DFT results

the reaction Ir(CH2CHCH2)3* → Ir(CH2CHCH2)2* + CH2CHCH2* on Ir(111) precovered with 5.6 NH per nm², 1.61 nm² cell by harmonic transition-state theory on r2SCAN+rVV10//rev-vdW-DF2 (remark: the same calculation in rev-vdW-DF2 missed its lab check on clean surfaces' barriers; the layer has a lower arrangement that the search missed; the search may have missed a lower arrangement of the layer; any barrier to entering the layer is left out; no saddle, and the path may rise further; may be too fast, as any rise to the separated fragments isn't counted) → log10 of the reactive sticking probability at 300 °C, assuming no blocking by the layer -1.7
elementary step HCHO* → CH2* + O* on Cl-covered Mo(110) with 8.9 preadsorbed Cl atoms per nm², 1.12 nm² of surface per periodic cell by harmonic transition-state theory on optB88-vdW//rev-vdW-DF2 (remark: the same calculation in rev-vdW-DF2 missed its lab check on clean surfaces' barriers; the layer rearranges into a higher form than its reference, and a lower one may exist; any barrier to entering the layer is left out) → log10 of the reactive sticking probability at 300 °C, assuming no blocking by the layer -4.0
reaction Ni(Me-amd)2* → Ni(Me-amd)* + Me-amd* on Al/Ni-terminated NiAl(110) precovered with 12.2 Al per nm², 1.64 nm² cell, Me-amd: N,N'-dimethylacetamidinate by harmonic transition-state theory on r2SCAN+rVV10//rev-vdW-DF2 (remark: the same calculation in rev-vdW-DF2 missed its lab check on clean surfaces' barriers; the barrier may be far too high, as the top wasn't joined to the reactant; no saddle, as the path falls straight to the products; may be too fast, as any rise to the separated fragments isn't counted; further bonds break past the saddle) → log10 of the reactive uptake coefficient per gas-surface collision at T = 300 °C 0.0
SiH4* dissociating to SiH3* + H* on Rh(111) at 2.5 Me-amd/nm², 1.57 nm² cell, Me-amd: N,N'-dimethylacetamidinate by harmonic transition-state theory on r2SCAN+rVV10//rev-vdW-DF2 (remark: the same calculation in rev-vdW-DF2 missed its lab check on clean surfaces' barriers; the path may rise further; only an estimate, as no saddle converged; the slab's lower magnetic state isn't used) → log10 of the reactive sticking probability at 300 °C, assuming no blocking by the layer -1.4
reaction Mo(C6H6)2* → Mo(cyclo[CCHCHCHCHCH])(C6H6)* + H* on Si-terminated tetragonal MoSi2(112) precovered with 1.2 C6H6 per nm², 1.65 nm² of surface per periodic cell by harmonic transition-state theory on rev-vdW-DF2 (remark: this method missed its lab check on clean surfaces' barriers; may be too fast, as any rise to the separated fragments isn't counted) → log10 of the reactive sticking probability at 300 °C, assuming no blocking by the layer -5.9
the reaction RuCp2* → Ru(Cp)* + (Cp)* on Ru(0001) precovered with 3.8 CO per nm², 1.59 nm² cell by harmonic transition-state theory on rev-vdW-DF2 (remark: this method missed its lab check on clean surfaces' barriers; any barrier to entering the layer is left out; the saddle is mainly another motion than the bond's breaking; may be too fast, as any rise to the separated fragments isn't counted) → log10 of the reactive sticking probability at 300 °C, assuming no blocking by the layer -2.3
Al(CH3)3(ads) → Al(CH3)2(ads) + CH3(ads) on Al3Ta(110) (Al termination, I precoverage 5.7 nm⁻²), 1.4 nm² of surface per periodic cell by harmonic transition-state theory on optB88-vdW//rev-vdW-DF2 (remark: the same calculation in rev-vdW-DF2 missed its lab check on clean surfaces' barriers; any barrier to entering the layer is left out; only an estimate, as no saddle converged) → log10 of the reactive sticking probability at 300 °C, assuming no blocking by the layer -2.5
dissociation of adsorbed SiH3N(CH3)2 into adsorbed SiH2N(CH3)2 and adsorbed H on Ni-terminated δ-Ni2Si(100), axes ordered b < a < c, at a PF3 precoverage of 2.9 nm⁻², 1.05 nm² of surface per periodic cell by harmonic transition-state theory on rev-vdW-DF2 (remark: this method missed its lab check on clean surfaces' barriers; the layer rearranges into a higher form than its reference, and a lower one may exist; may be too fast, as any rise to the separated fragments isn't counted) → log10 of the reactive sticking probability at 300 °C, assuming no blocking by the layer 0.0